DFT results

Task: estimate the r2SCAN result for the (100) zirconia surface in P42/nmc (film 10.9 angstroms in thickness).
Answer: ionization potential (IP) 6.1 eV

Task: estimate the PBEsol result for the (010) BiGe2SbTe5 surface in Cm (film 12.1 angstroms in thickness).
Answer: ionization potential (IP) 4.6 eV

Task: estimate the WC result for a (11-20) film of InAlP2 (about 8 Å thick ({110} on the underlying cubic axes)).
Answer: ionization potential (IP) 5.6 eV

Q: What does PBEsol give for the (11-20) surface of Al3AsSb2 in P3m1 (4.2 Å film)?
A: The ionization potential (IP) is 5.3 eV.

Q: What does r2SCAN give for a 2D slab of Pt3S4Se2?
A: The ionization potential (IP) is 6.4 eV.

Task: estimate the PBE+D3(BJ) result for a 2D slab of HfPtSSe3 in Pm (2-layer stack) (remark: doubtful).
Answer: ionization potential (IP) 5.2 eV

Q: What does PBE+D3(BJ) give for a 2D slab of SeTeW in P63mc (3-layer stack) (remark: doubtful)?
A: The ionization potential (IP) is 3.5 eV.

Task: estimate the PBEsol result for the (110) silicon surface (H-terminated 11.5 Å slab).
Answer: ionization potential (IP) 4.6 eV